N12 predicts that NiZrHfS4 (space group Cm, monoclinic) has a ΔEf of -1.32 eV atom⁻¹.